First-principles data

compound  symmetry  system  method  remark  result
SrHSCl  P6_3mc, no. 186  -  hybrid DFT (HSE06)  without LO-TO splitting  highest phonon wavenumber at q = 0 (without LO–TO splitting) 2738 cm-1
ZrNiGe half-Heusler  -  (001) biaxial strain, ε = +1.5%  evGW0@r2SCAN  -  calculated Eg 1.2 eV